Calculations on Na(110) on LiTaO3(10−10) (lithium niobate structure) with r2SCAN+rVV10 with HSE06 band edges yield a ΦBn of 0.40 eV. Calculations on largely disordered La3Ti deposited on amorphous Al2O3, with 4.5 interfacial O atoms per nm² with r2SCAN with HSE06 band edges (remark: a learned potential made the glass; doubtful) yield a ΦBp of 5.402 eV. Calculations on bilayer SnPS3 with r2SCAN+rVV10 (remark: this method failed a lab check: work of separation) yield a separation work of 0.216 J/m2. With r2SCAN+rVV10, we obtain for monolayer PdSe2 on In(001) (remark: the sheet didn't stay whole) an unrelaxed W_sep of 0.696 J/m2, a vertical distance between the monolayer and the surface of 2.586 angstrom, a contact work function of 4.045 eV and a vacuum level change (sheet-covered minus bare surface) of 0.519 eV. With r2SCAN+rVV10, we obtain for Ni (111)/Sr-terminated SrZrO3 (010) an interface distance d_int of 2.35 angstrom. Calculations on B4C (010) (Cm) contacted by TaIr3 (100) (Pm-3m) with r2SCAN+rVV10 with HSE06 band edges (remark: this method failed a lab check: a barrier's change between two metals on one substrate) yield a ΦBn of 2.06 eV and a ΦBp of 1.72 eV. With r2SCAN+rVV10, we obtain for RuAl (110)/Mo2N (100) (remark: this method failed its lab check) a work of interfacial separation per unit area of 3.89 J/m2, a work of adhesion (capped at twice the metal surface energy) of 3.89 J/m2 and a contact angle of 64 degrees. Calculations on ML Bi2Te3 in contact with Sb (01-12) with r2SCAN+rVV10 yield an unrelaxed W_sep of 0.333 J/m2, a vertical distance between the monolayer and the surface of 3.412 angstrom, a contact work function of 4.303 eV and a vacuum level change (sheet-covered minus bare surface) of 0.125 eV.